First-principles data

[r²SCAN+U] MnAl2Sb2P6O24 in No. 148: energy separation between the spin-up and spin-down valence band maxima = 0.32 eV, opposite-spin conduction band edge above the CBM = 0.03 eV
[r²SCAN] Ti2Zr2GeSi in No. 99: Vzz(Ti) = -1.43 ×10²¹ V/m², electric field gradient asymmetry η at the titanium nucleus = 0.18, magnitude of the Ti quadrupole coupling constant = 8.53 MHz, position of the highest-frequency peak in the titanium NQR spectrum = 1.82 MHz, Vzz(Ge) = -0.75 ×10²¹ V/m², electric field gradient asymmetry η at the germanium nucleus = 0.00